AlHF<sub>2</sub> adspecies on the Al termination of NiAl(100) | RPBE//rev-vdW-DF2 (remark: the same calculation in rev-vdW-DF2 missed its lab check on binding energies) | harmonic Gibbs free energy of adsorption at 10 Pa and 200 °C: -0.58 eV | harmonic Gibbs free energy of adsorption at 10 Pa and 300 °C: -0.32 eV | harmonic Gibbs free energy of adsorption at 10 Pa and 400 °C: -0.06 eV
Ge, C substitutional adjacent to a N substitutional (C<sub>Ge</sub>–N<sub>Ge</sub>), at the measured lattice, charge 0, C3v symmetry, local vibrational mode: the highest of 3, 2-fold degenerate | DFT-r2SCAN (remark: the cell may be too small) | change in harmonic wavenumber when the defect's carbon-12 atom is replaced by carbon-13: -22.7 cm-1
amorphous multicomponent oxide with In, Ga and Zn cations in a mole ratio of 1:3:6, Ga atom (bonded to 4 O; 3.32 Å from the defect) at an O vacancy holding one H (charge -1; as H on metal; the missing O was bonded to 1 Ga and 3 Zn; nearest metals Zn at 1.5 Å, Ga at 1.7 Å, Zn at 2.0 Å, Zn at 2.3 Å and Ga at 3.4 Å) | LAK on r²SCAN geometries (remark: such values missed their lab check; a learned potential made the glass; metals trap two of the electrons, and in HSE06 such forms are almost never as stable as charge +1) | C_Q (e²qQ/h) of ⁷¹Ga: -12.4 MHz
bare W(110), N atom (in H3N2; bonded to H and N, and to 2 W of the surface) of the adsorbed product of the step N2H4 → NHNH2* + H* (N2H4 dissociates at a bond to H), coverage 0.88 per nm² | RPBE ΔSCF on r²SCAN+rVV10 geometries (remark: its lab check passed, but had no case like this; the product may have lower forms) | E<sub>B</sub>(N 1s) (E<sub>F</sub> = 0, calibrated to one experimental line): 399.55 eV
HfSiO4 in I41/amd, B on Si's site next to Si on Hf's site, charge -2, Cs symmetry, local vibrational mode: the 2nd highest of 3, mostly of atoms other than the defect's B, in a phonon gap | PBEsol at r²SCAN's lattice (remark: its lab check passed, but had no case like this) | harm. freq.: 775 cm-1
cubic Al₄Sb₃As in P-43m, #215, Bi atom occupying an Al lattice site, atomically ordered alloy, growth limit most favourable to defect formation, bismuth and aluminum chemical potentials of 0 and -0.45 eV, respectively, measured from the elements | r²SCAN+rVV10 with HSE06 band edges (remark: the defect may not keep this charge in a larger cell; not checked against measurements) | defect formation energy at the valence band maximum (q = -1): 3.20 eV
SiH<sub>2</sub>Cl<sub>2</sub> on the fluorinated α-Al<sub>2</sub>O<sub>3</sub> (0001) face with 5.1 on-top F and 5.1 bridging F per square nanometre, non-dissociative adsorption, θ = 0.73 nm⁻² | r²SCAN+rVV10 (remark: not checked against measurements; at best metastable, as a reacted form is lower in r2SCAN+rVV10) | adsorption energy E<sub>ads</sub> (negative = exothermic): -0.49 eV
substitutional fluorine impurity (F_O) in amorphous InGaZnO<sub>4</sub> prepared by melt quenching at 270 K/ps, O position, pre-defect bond distances (Å): 1.83 (Ga), 2.02 (Zn), 2.14 (In), 2.21 (In) | DFT-HSE06 (remark: a learned potential made the glass; not checked against measurements; one site in one model) | Fermi level, counted upwards from the conduction band minimum, at which the ion takes two electrons and parts into a neutral O vacancy and a distant ion (charge +1): 0.20 eV
wurtzite-phase ZnO(0001) with a bridging OH density of 5.6 nm⁻², etch step *Zn + *OH + HCl(g) + H2O(g) → *Zn-Cl + H2O(g) + H2O(g) (HCl turning OH into H2O, with H2O as the proton's relay), cell area 1.08 nm² | r²SCAN+rVV10 (remark: not checked against measurements; a spin crossing wasn't calculated; no saddle was found; the polar slab has an unscreened field) | E<sub>act</sub> (measured from the beginning of the reaction pathway): 0.00 eV
H interstitial at Si<sub>3</sub>N<sub>4</sub>/polar GaN interfaces, in GaN, 3.7 Å from the Ga-face GaN(0001)/Si<sub>3</sub>N<sub>4</sub> interface (no. 1), bonded to 1 N for q = +1 and 2 Ga for q = -1 | HISS (remark: one site in one model; its depth differs with its charge; the same calculation in HSE06 missed its lab check) | trap energy E<sub>T</sub> − E<sub>V</sub> for the +1/-1 transition, with respect to the GaN valence band: 3.31 eV
CuAu-I ordered InGaAs<sub>2</sub>, S on the As site adjacent to a missing In atom (S<sub>As</sub>–v<sub>In</sub>), In and Ga in alternate (001) planes (the real alloy is mostly random), charge -2, atom: In with 1 S at 2.58 Å and 3 As at 2.63 to 2.64 Å, 2.6 Å from the defect | r²SCAN ΔSCF (remark: such values missed their lab check, which had only other elements; one k-point can split like atoms by about 0.3 eV) | In 3d binding energy shift with respect to the pristine bulk: -0.08 eV | initial-state contribution to the In 3d core-level shift relative to the perfect crystal: -0.15 eV | final-state term of the In 3d CLS (referenced to the defect-free bulk): 0.07 eV
cubic Y<sub>2</sub>O<sub>3</sub>, Bi on the Y site (Bi<sub>Y</sub>), Y site with 6 O ligands, mean bond length 2.28 Å, net spin moment 1 μB when the charge is +1 and 0 μB when it is 0 | DFT-r2SCAN (remark: one charge is never the lowest (negative U); the host also self-traps holes; such barriers missed their lab check, and real ones can be far lower) | Marcus barrier height for hole trapping at the defect with charge 0: 0.00 eV
Si, Cl substitutional (Cl<sub>Si</sub>), charge 0, spin 1/2, about C1 symmetry, nucleus: Si with 3 Si at 2.31 to 2.32 Å, with the most spin | r²SCAN on HSE06 geometries (remark: may be spin-contaminated) | Voronoi spin population of the atom: 0.485 electrons
monoclinic HfO<sub>2</sub>, Nb on the Hf site adjacent to Zr on the Hf site (Nb<sub>Hf</sub>–Zr<sub>Hf</sub>), charge -1, spin 1, about C1 symmetry, nucleus: Hf with 7 O at 2.06 to 2.25 Å, 3.39 Å from the atom with the most spin | DFT-HSE06 (remark: hardly checked against measurements for such a metal; the isotropic part lacks core polarization) | ¹⁷⁷Hf Fermi contact hyperfine interaction: 6.14 MHz | axial part (A∥ − A<sub>iso</sub>)/2 of the ¹⁷⁷Hf hyperfine tensor: -0.16 MHz
GaN, Ca on the Ga site adjacent to Si on the Ga site (Ca<sub>Ga</sub>–Si<sub>Ga</sub>), net magnetization 1 μB (q = +1), 0 μB (q = 0) | HISS + one-dimensional multiphonon theory with HSE06 coupling (remark: such values missed their lab check badly, and real capture can be far faster) | hole-capture cross section of the 0 charge state at 300 K, direct multiphonon process: 2.4e-14 cm²
cubic ZnS in No. 216, N substituting for S at an undissociated screw dislocation, Burgers vector 1/2⟨110⟩, line along ⟨110⟩, core structure: shuffle set, in the middle of a six-membered ring, one defect per 15.2 Å of line | DFT-r2SCAN (remark: this method missed its lab check in Si) | binding energy to the dislocation (positive = attractive) at a Fermi level 0.12 eV above the VBM: 0.51 eV | binding energy to the dislocation (positive = attractive) at a Fermi level 2.52 eV above the VBM: 0.25 eV
reaction Co(acac)2* → Co(CH3C(O)CHC(CH2)O)(acac)* + H* on Co/Si-terminated CoSi(100) precovered with 3.8 I per nm², 1.56 nm² cell, acac: acetylacetonate | rev-vdW-DF2 (remark: this method missed its lab check on clean surfaces' barriers; the barrier may be too high, as the path starts above the reactants' lowest state; the search may have missed a lower arrangement of the layer) | E<sub>a</sub>,app (from the gas-phase reactant): -0.72 eV | change in apparent activation energy relative to the clean surface, both measured from the gas phase: 1.57 eV
regular Si-Si bond near the SiO<sub>2</sub>/strained-Si<sub>0.75</sub>Ge<sub>0.25</sub>(001) interface (lattice-matched in plane to Si), 1.5 Å into the Si0.75Ge0.25 from interface 1, total charge 0, reaction: Si-Si + H2O → Si-OH + H-Si | DFT-HSE06 (remark: one path at one site in one model; not checked against measurements) | initial-state energy, E<sub>IS</sub>, with the lone neutral site and H<sub>2</sub>O in the gas phase as the energy zero: 0.02 eV | final-state energy relative to the isolated neutral site and gas-phase H<sub>2</sub>O: 0.07 eV
neutral complex [VF(OH)<sub>2</sub>(H<sub>2</sub>O)<sub>3</sub>] in water, octahedral, spin multiplicity 3 | ωB97M-V/SMD//B3LYP-D4 with no outer waters | IAO partial charge of V: 1.44 e | Knizia IAO charge on the ligated F atom: -0.70 e | average intrinsic atomic orbital (IAO) charge per coordinated water molecule: 0.14 e | mean IAO partial charge on the OH ligands: -0.57 e | most positive IAO partial charge among the hydrogen atoms: 0.434 e | V spin population: 1.98
amorphous In-Ga mixed oxide with a molar In-to-Ga ratio of 1:5, O atom (bonded to 1 In and 3 Ga at 1.87 to 2.28 Å), defect-free, melt-quenched sample 7 | HSE06 on r²SCAN geometries (remark: such values missed their lab check; a learned potential made the glass) | ¹⁷O quadrupole coupling C_Q (eQV_zz/h): -4.11 MHz
trigonal Ta<sub>2</sub>N in No. 162, Ge<sub>i</sub> diffusion | RPBE on r²SCAN geometries (remark: not checked against measurements; a lower, disordered structure isn't counted) | migration barrier within the (001) plane: 1.67 eV | activation energy for migration in three dimensions: 2.17 eV | transition-state solution energy of Ge, highest saddle, vs. elemental bulk Ge: 6.94 eV | energy cost of the true interstitial over the most stable form, where it replaces a host atom on its site: 0.43 eV | migration barrier for purely interstitial diffusion, without occupying a host lattice site: 1.24 eV
zinc-blende SiGe in F-43m, interstitial Mn, an ordered alloy, charge 0, spin 3/2, about C3v symmetry | r²SCAN on HSE06 geometries (remark: the ground state is unsure) | integrated spin density summed over all Ge sites: -0.20 electrons | integrated spin density summed over all Mn sites: 3.28 electrons | integrated spin density summed over all Si sites: -0.09 electrons
interstitial Hf in amorphous Ru<sub>72</sub>B<sub>28</sub>, seeded in the largest open-volume sites and relaxed, site-averaged | PBEsol on r²SCAN geometries (remark: not checked against measurements; a learned potential made the glass) | E<sub>sol</sub> (ref. bulk Hf): -0.61 eV | insertion energy at the transition state of the easiest hop, with respect to bulk Hf: 1.42 eV
SiO<sub>2</sub>(101) (α-cristobalite, OSiMe3: 2.4 nm⁻², OH: 2.4 nm⁻²), C atom (in a molecule with no bond to the surface; bonded to 4 C) of intact adsorbed tBuCOOH, adsorption density 0.61 nm⁻² | r²SCAN on r²SCAN+rVV10 geometries (remark: one of several forms of this termination; at best metastable, as a reacted form is lower) | Bader atomic charge q(C) in the electronic ground state: 0.07 e | net Bader charge of the core-ionized carbon atom, core-hole charge included: -1.00 e | core-hole-induced increase in the adsorbate's Bader electron count (overestimates CT): 0.07